With GGA-PBEsol, we obtain for the (100) surface of Fe5Ir in Cmmm (8.1 Å film) an E$_{vac}$ − E$_{F}$ of 4.99 eV.